Crystal, Symmetry, System, Functional, Density of states within about 0.2 eV of the Fermi level [states/eV per atom]
LaMo2Ga2C, P4/mmm, same cell size and shape as LaMo2Si2C, DFT-LDA, 0.545
Cu2Ni2AsP, P4mm, -, DFT-LDA, 0.652